MgBiSbF12 (P1) / r2SCAN+D3(BJ) / mean distance from Sb to its 6 nearest neighbours: 1.901 Å